Simulation summary

Compound & Space group & System & Functional & Remark & Result & experiment \\
\hline
trigonal C4Si3Ti & P3m1 & - & AM05 & - & hole eff. mass (directional harmonic avg.) 0.717 m₀ & - \\
Na2S3 & Cmc21 & - & DFT (LDA) & doubtful & hole eff. mass (directional harmonic avg.) 1.132 m₀ & - \\
rhombohedral Li2NbO6Ta & R3 & - & DFT-r2SCAN & - & hole eff. mass (directional harmonic avg.) 1.748 m₀ & - \\
bct Si & I4/mmm & - & DFT-PBE & doubtful: the gap is so narrow that the bands may be inverted & hole eff. mass (directional harmonic avg.) 0.263 m₀ & Si (diamond, Fd-3m): hole mass = 0.5 m_e (298 K) \\
monoclinic AlGa2InO6 & Cm & - & DFT-PBEsol & doubtful & hole eff. mass (directional harmonic avg.) 3.823 m₀ & - \\
Ga3Al2As2Sb3 & Cm & - & DFT-PBEsol & - & hole eff. mass (directional harmonic avg.) 0.080 m₀; Hill shear modulus 33.93 GPa; modulus of elasticity (Hill average) 85.38 GPa & - \\
trigonal AlAs2Ga2P & P3m1 & - & DFT-PBEsol & - & hole eff. mass (directional harmonic avg.) 0.164 m₀; Hill shear modulus 44.44 GPa; modulus of elasticity (Hill average) 111.2 GPa; C11 141.5 GPa; C12 44.94 GPa & - \\
monoclinic GeHfO8SnZr & Pm & - & mBJ & - & hole eff. mass (directional harmonic avg.) 2.086 m₀ & - \\
tetragonal NbO4Sc & I-4m2 & - & DFT-PBEsol & doubtful & hole eff. mass (directional harmonic avg.) 2.070 m₀ & - \\
SnGeSb4Te8 & C2/m & - & GLLB-SC & - & hole eff. mass (directional harmonic avg.) 0.050 m₀ & - \\
orthorhombic AlO3Sc & Imma & - & DFT-r2SCAN & - & hole eff. mass (directional harmonic avg.) 1.312 m₀ & - \\
β-GaS & P63/mmc & sheet, 2 layers & PBE+D3(BJ) & - & hole eff. mass (directional harmonic avg.) 4.325 m₀ & - \\
monoclinic LiNbO6Sc2 & Pm & - & DFT-PBE & doubtful & hole eff. mass (directional harmonic avg.) 2.261 m₀ & - \\
monoclinic Al2InN5Sc2 & C2/m & - & DFT (LDA) & - & hole eff. mass (directional harmonic avg.) 0.594 m₀ & - \\
monoclinic ClF4Ge4N & Cm & freestanding sheet, 1 monolayer & DFT (LDA) & doubtful & hole eff. mass (directional harmonic avg.) 2.096 m₀ & - \\
orthorhombic BaO6SrZr2 & Cmcm & - & DFT-PBE & doubtful & hole eff. mass (directional harmonic avg.) 2.133 m₀ & - \\